First-principles data

Q: What does GGA-PBEsol give for rhombohedral NaLiTiTeO₆ in R3, no. 146?
A: The orientationally averaged effective hole mass (harmonic average) is 3.667 m_e and the median ħω of optical transitions is 7.247 eV.

Q: What does r2SCAN+D3(BJ) give for triclinic C₂₀H₁₄N₂ in P1̄, no. 2 (under 1 GPa pressure)?
A: The orientationally averaged effective hole mass (harmonic average) is 2.686 m_e.

Task: estimate the TASK result for orthorhombic CaPb₂Te₃ (calcium lead telluride) in Immm, no. 71 (-0.5% strain applied along the [010] axis).
Answer: orientationally averaged effective hole mass (harmonic average) 0.207 m_e

Task: estimate the r²SCAN result for triclinic CsB₃S₅ in P1, no. 1 (-1.5% strain applied along the [100] axis) (remark: doubtful).
Answer: orientationally averaged effective hole mass (harmonic average) 2.156 m_e

Q: What does rVV10 give for C7H8N4Te in P21 (remark: doubtful)?
A: The orientationally averaged effective hole mass (harmonic average) is 4.398 m_e.

Task: estimate the optB88-vdW result for Pb4CdSe3Te2 in R-3m.
Answer: orientationally averaged effective hole mass (harmonic average) 0.249 m_e

Q: What does HSE give for Na2AuGaF6 in C2/m (+1% biaxial strain in the (100) plane, other dimensions held) (remark: doubtful)?
A: The orientationally averaged effective hole mass (harmonic average) is 6.118 m_e.

Q: What does LDA give for C7H10Se5 in P1?
A: The orientationally averaged effective hole mass (harmonic average) is 1.961 m_e.

Task: estimate the WC result for trigonal AgScS₂ (silver scandium sulfide) in P3m1, no. 156.
Answer: orientationally averaged effective hole mass (harmonic average) 0.434 m_e

Q: What does OFR2 give for tetragonal Sr₄MgS₅ (strontium magnesium sulfide) in I4/mmm, no. 139?
A: The orientationally averaged effective hole mass (harmonic average) is 0.675 m_e.

Q: What does GGA-PBEsol give for HgAlInS2Te2 in C2?
A: The orientationally averaged effective hole mass (harmonic average) is 0.239 m_e.

Task: estimate the r2SCAN+D3(BJ) result for monoclinic C₈H₄As₂ in P2₁/c, no. 14.
Answer: orientationally averaged effective hole mass (harmonic average) 1.340 m_e

Q: What does r²SCAN give for tetragonal Mg₂SnSiAs₄ in I4̄2m, no. 121?
A: The orientationally averaged effective hole mass (harmonic average) is 0.621 m_e.

Q: What does r²SCAN give for Rb2CsNbO4 in I-42m (remark: doubtful)?
A: The orientationally averaged effective hole mass (harmonic average) is 2.968 m_e.

Q: What does LDA give for cubic K₂CaPbBr₆ (potassium calcium lead bromide) in Fm3̄m, no. 225?
A: The orientationally averaged effective hole mass (harmonic average) is 1.132 m_e.

Q: What does r2SCAN+D3(BJ) give for monoclinic C₆H₄ClNO in P2₁, no. 4 (under 1.5 GPa pressure) (remark: doubtful)?
A: The orientationally averaged effective hole mass (harmonic average) is 4.816 m_e.